Calculated properties

Formula, System, Method, Electron affinity [eV]
AgP2BiSe6, "2D sheet, +3% in-plane biaxial strain", HSE06@PBE, 4.14